First-principles data

DFT (r2SCAN) run on TlYIn2O6 (R3) finished: hole effective mass m_h* in the (001) plane = 3.5 mₑ, hole eff. mass (c direction) = 2.9 mₑ
DFT (r2SCAN) run on BaLa2TeO7 (P2_1/c) finished: Ba 5p PDOS per atom integrated over occupied states = 5.9, occupied Ba 5p band centre relative to the VBM = -10.64 eV, La 5d PDOS per atom integrated over occupied states = 1.1, occupied La 5d band centre relative to the VBM = -2.11 eV, La 4f PDOS per atom integrated over occupied states = 0.2, occupied La 4f band centre relative to the VBM = -1.18 eV
r2SCAN+rVV10 run on K2AgRhBr6 (P-3m1) finished: average Bader volume per K atom = 22.9 Å3, average Bader volume per Ag atom = 20.1 Å3, average Bader volume per Rh atom = 14.4 Å3, average Bader volume per Br atom = 35.1 Å3
r2SCAN+rVV10 run on Re2O4Cl5 (P1) finished: total spin mag. moment incl. SO coupling = 0.98 μB per formula unit
DFT (r2SCAN) run on ZrNiRhPd (Pmmm) finished: interband part of Im ε(ω) at a photon energy of 3 eV = 27, interband part of Im ε(ω) at a photon energy of 5 eV = 8.0
DFT (r2SCAN) run on KLiCu2Te2 (C2/m) finished: calculated VBM–CBM gap = 0.74 eV
DFT (r2SCAN) run on MgZr6In (Pm-3) (remark: metallic, and in good metals electrons carry most of the heat) finished: Pugh's ratio B/G = 1.86, longitudinal acoustic velocity = 5.01 km s⁻¹, S-wave velocity V_S = 2.80 km s⁻¹, Debye velocity = 3.12 km s⁻¹, Debye characteristic temperature = 329 K, minimum lattice thermal conductivity = 0.74 W m-1 K-1
r2SCAN+rVV10 run on BaSrAu (C2/m) finished: minimum Sr–Au interatomic distance = 3.12 angstrom, minimum Ba–Au interatomic distance = 3.23 angstrom
DFT (r2SCAN) run on ScPdCuSi2 (I-4m2) finished: reflectivity at 450 nm = 46 %, reflectivity at 550 nm = 47 %, reflectivity at 633 nm = 48 %, reflectivity at 650 nm = 48 %
r2SCAN+rVV10 run on TeBr4 (C2/c) finished: ΔH_f = -0.40 eV per atom [observed: formation enthalpy = -0.434 eV/atom]
DFT (r2SCAN) run on V2Ru2Ge (R-3m) finished: Ge 4p PDOS per atom integrated over occupied states = 3.0, band center ε_4p − E_F of occupied Ge states = -4.87 eV
r2SCAN+U run on LaMnAl11O19 (P63mc) finished: shear modulus μ = 113 GPa, elastic modulus (E) = 286 GPa, ν = 0.27, crystal density = 4.37 g/cm^3, bulk modulus (K) = 203 GPa, universal anisotropy index (5G_V/G_R + K_V/K_R − 6) = 0.09
DFT (r2SCAN) run on Cs2SiH5F (I4mm) finished: hole effective mass m_h* in the (001) plane = 3.0 mₑ, hole eff. mass (c direction) = 2.8 mₑ
DFT (r2SCAN) run on ScZr2N3 (P-3m1) finished: incompressibility = 246 GPa
DFT (r2SCAN) run on TaNb6 (I4/mmm) finished: bandwidth of hyperbolic dispersion = 0.00 eV, interband ε_2 averaged over 800–2500 nm = 9.8
DFT (r2SCAN) run on Fe3Al2Si3 (P-1) finished: 11 component of the elastic stiffness tensor in Voigt notation = 358 GPa, 12 component of the elastic stiffness tensor in Voigt notation = 107 GPa, 13 component of the elastic stiffness tensor in Voigt notation = 92.7 GPa, 22 component of the elastic stiffness tensor in Voigt notation = 349 GPa, 23 component of the elastic stiffness tensor in Voigt notation = 104 GPa, 33 component of the elastic stiffness tensor in Voigt notation = 370 GPa
r2SCAN shifted to the HSE06 gap run on BaGeRuO5 (C2/c) finished: calculated excess of the optical onset over the energy gap = 0.24 eV, direct absorption onset at α = 10 μm⁻¹ = 2.72 eV, optical absorption coefficient for vertical transitions at a wavelength of 589 nm = 0.013 per μm, ideal solar cell efficiency for a 0.5 μm thick absorber with direct absorption only = 14.7 %
DFT (r2SCAN) run on BaCa6V4O17 (R-3m) finished: 11 component of the elastic stiffness tensor in Voigt notation = 155 GPa, 12 component of the elastic stiffness tensor in Voigt notation = 80.0 GPa, 13 component of the elastic stiffness tensor in Voigt notation = 57.6 GPa, 33 component of the elastic stiffness tensor in Voigt notation = 124 GPa, 44 component of the elastic stiffness tensor in Voigt notation = 38.9 GPa, 14 component of the elastic stiffness tensor in Voigt notation = -5.5 GPa
DFT (r2SCAN) run on CaLa2Cu2O6 (I4/mmm) finished: electron effective mass = 1.30 mₑ
r2SCAN+rVV10 run on BaPt2Se3 (P4_12_12) finished: mean atomic volume = 26.7 A^3/atom
r2SCAN shifted to the HSE06 gap run on LiCl·H2O (Cmcm) finished: direct absorption onset at α = 1 μm⁻¹ = 6.99 eV, calculated excess of the optical onset over the energy gap = 0.05 eV, direct absorption onset at α = 10 μm⁻¹ = 7.57 eV, optical absorption coefficient for vertical transitions at a wavelength of 589 nm = 0.00 per μm, ideal solar cell efficiency for a 0.5 μm thick absorber with direct absorption only = 0.0 %
DFT (r2SCAN) run on PtZn2Ga (P6_3/mmc) finished: minimum Pt–Ga interatomic distance = 2.45 angstrom, minimum Pt–Zn interatomic distance = 2.61 angstrom
DFT (r2SCAN) run on NdMg2Ag (Fm-3m) finished: mean atoms-in-molecules (AIM) charge on Nd = 0.66 e, mean atoms-in-molecules (AIM) charge on Mg = 0.97 e, mean atoms-in-molecules (AIM) charge on Ag = -2.61 e
r2SCAN+rVV10 run on FrAgThTe3 (Cmcm) finished: energy above the hull (EAH) = 0.0 meV per atom, crystal density = 6.94 g/cm^3, DFT+SOC formation energy = -1.188 eV per atom